{"formula": "Cl on O's site in a stack of amorphous HfO2 between W(110) electrodes with 6.2 more O per nm²", "case": "1.6 Å from the electrode's outer plane at interface 1, at a site bonded to 1 Hf + 2 W, 8.8×10¹³ per cm²", "xc": "PBEsol", "remark": "one site in one model; includes a wider rearrangement of the stack; not checked against measurements", "formation energy at the Fermi energy of the electrode, using Cl₂ and O₂ molecules as chemical potential references [eV]": 4.29}
{"formula": "O-vacancy defect in a sandwich of Pt(111), amorphous HfO₂ and Pt(111)", "case": "2.1 Å from the outermost atomic plane of the electrode at interface 1, coordinated by 2 Hf and 1 Pt, 9.9×10¹³ cm⁻²", "xc": "HSE06", "remark": "one site in one model; includes a wider rearrangement of the stack; run without spin; not checked against measurements", "defect formation energy, E_F set by the metal electrode, μ from the total energy of the O₂ molecule [eV]": 1.97, "energy change on transferring O from this site to an interstitial site within the gate metal (negative if favorable) [eV]": 2.93}
{"formula": "C on O's site in a stack of amorphous Al₂O₃ between Mo(110) electrodes with 6.2 more O per nm²", "case": "within the amorphous Al₂O₃ layer, d = 8.9 Å from the electrode's outermost plane, interface 1, 3 Al neighbours, 8.9×10¹³ cm^-2", "xc": "LAK", "remark": "one site in one model; a lone defect's would differ; not checked against measurements", "defect formation energy at the Fermi energy of the electrode relative to graphite and O₂ molecules [eV]": 8.03}
{"formula": "O vacancy in monoclinic ZrO₂(010) stack with TiN(001) electrodes and 5.5 extra O per nm²", "case": "monoclinic ZrO₂ region, 4.6 Å away from the last atomic plane of the electrode at interface 2, bonded to 4×Zr, 9.2×10¹³ cm⁻²", "xc": "r2SCAN", "remark": "one site in one model; only metastable here; not checked against measurements", "defect formation energy, E_F set by the metal electrode, μ from the total energy of the O₂ molecule [eV]": 5.92, "energy change for transferring the O from this site into the electrode in place of an inner N, which shifts towards or into the interface (negative when favourable) [eV]": 5.05, "energy to transfer this site's O onto an already vacant N site of the electrode (negative if energetically favourable) [eV]": 1.06, "O transfer energy from this site to the nearer interface (negative = favourable) [eV]": 4.05}
{"formula": "interstitial C in a stack of monoclinic HfO2(001) between Ti3AlC(001) electrodes", "case": "in the electrode's outer plane at interface 1, 7.5×10¹³ per cm²", "xc": "PBEsol", "remark": "one site in one model; not checked against measurements", "formation energy at the electrode's Fermi level (against graphite) [eV]": -1.17}
{"formula": "interstitial C in a stack of orthorhombic Hf0.5Zr0.5O2 between TiN(111) electrodes with 5.6 more O per nm²", "case": "N = 6.3×10¹³ cm⁻², 1.4 Å from the electrode's outermost plane at interface 1", "xc": "r2SCAN", "remark": "one site in one model; the defect moves or rebonds away from this site; not checked against measurements", "formation energy at the electrode's Fermi level (against graphite) [eV]": -1.03}
{"formula": "H on O's site in a stack of amorphous SiO₂ between Mo(110) electrodes with 1.8 more O per nm²", "case": "1.1 Å from the outermost atomic plane of the electrode at interface 1, coordinated by 2 Mo and 1 Si, 8.9×10¹³ cm⁻²", "xc": "HSE06", "remark": "one site in one model; the defect moves or rebonds away from this site; includes a wider rearrangement of the stack; not checked against measurements", "formation energy at the Fermi energy of the electrode, using H₂ and O₂ molecules as chemical potential references [eV]": 3.38}
{"formula": "V_N in a TaN(001)/a-HfO₂/TaN(001) stack with 4.8 extra O atoms per nm²", "case": "within the electrode, d = 4.4 Å from interface 1, site with 6 Ta bonds, 8.0×10¹³ cm^-2", "xc": "r2SCAN", "remark": "one site in one model; not checked against measurements", "defect formation energy, E_F set by the metal electrode, μ from the total energy of the N₂ molecule [eV]": 0.76}
{"formula": "Nb replacing Si in the Ru(0001) / a-SiO₂ / Ru(0001) stack with 1.1 O atoms per nm² in excess", "case": "2.5 Å from the outermost electrode plane at interface 1, site bonded to 4 O, 10.5×10¹³ cm⁻²", "xc": "HSE06", "remark": "one site in one model; run without spin; a hybrid's energy for a metal is a doubtful reference; not checked against measurements", "formation energy at the electrode's Fermi level (against bcc Nb and Si) [eV]": -0.04}
{"formula": "interstitial H in a TiN(001)/a-SiO₂/TiN(001) stack with an excess of 1.7 O per nm²", "case": "N = 8.6×10¹³ cm⁻², 2.0 Å from the electrode's outermost plane at interface 1", "xc": "PBEsol", "remark": "one site in one model; not checked against measurements", "defect formation energy, E_F set by the metal electrode, μ from the total energy of the H₂ molecule [eV]": -0.34}
{"formula": "Cl_O in the TiN(001)–m-HfO₂(010)–TiN(001) capacitor stack", "case": "monoclinic HfO₂ region, 10.3 Å away from the last atomic plane of the electrode at interface 1, bonded to 3×Hf, 9.4×10¹³ cm⁻²", "xc": "LAK", "remark": "one site in one model; not checked against measurements", "formation energy at the Fermi energy of the electrode, using Cl₂ and O₂ molecules as chemical potential references [eV]": 6.24}
{"formula": "C on O's site in a stack of amorphous Al2O3 between TaN(001) electrodes with 4.8 more O per nm²", "case": "2.1 Å from the electrode's outer plane at interface 1, at a site bonded to 2 Al + 1 Ta, 8.0×10¹³ per cm²", "xc": "PBEsol", "remark": "one site in one model; its own relaxation would lower it; not checked against measurements", "defect formation energy at the Fermi energy of the electrode relative to graphite and O₂ molecules [eV]": 6.89}
{"formula": "La on Hf's site in a stack of amorphous HfO₂ between Ru(0001) electrodes", "case": "within the amorphous HfO₂ layer, d = 9.4 Å from the electrode's outermost plane, interface 2, 7 O neighbours, 10.5×10¹³ cm^-2", "xc": "r2SCAN", "remark": "one site in one model; includes a wider rearrangement of the stack; not checked against measurements", "ΔE_form (Fermi level of the electrode, dhcp La and hcp Hf reference phases) [eV]": -0.85}
{"formula": "an O vacancy in a stack of orthorhombic Hf0.5Zr0.5O2 between W(001) electrodes", "case": "1.9 Å from the electrode's outer plane at interface 2, at a site bonded to 1 W + 2 Zr, 7.5×10¹³ per cm²", "xc": "HSE06", "remark": "one site in one model; not checked against measurements", "defect formation energy, E_F set by the metal electrode, μ from the total energy of the O₂ molecule [eV]": 5.43, "energy change on transferring O from this site to an interstitial site within the gate metal (negative if favorable) [eV]": 5.47, "O transfer energy from this site to the nearer interface (negative = favourable) [eV]": 0.69}
{"formula": "interstitial O in a stack of amorphous Al2O3 between Pt(111) electrodes", "case": "1.2 Å from the electrode's outer plane at interface 1, 9.9×10¹³ per cm²", "xc": "HSE06", "remark": "one site in one model; run without spin; not checked against measurements", "defect formation energy, E_F set by the metal electrode, μ from the total energy of the O₂ molecule [eV]": -0.81}
{"formula": "La on Hf's site in a stack of monoclinic HfO₂(001) between TaC(001) electrodes", "case": "2.6 Å from the outermost atomic plane of the electrode at interface 1, coordinated by 1 C and 5 O, 7.5×10¹³ cm⁻²", "xc": "LAK", "remark": "one site in one model; includes another atom's leaving its site; not checked against measurements", "ΔE_form (Fermi level of the electrode, dhcp La and hcp Hf reference phases) [eV]": -0.47}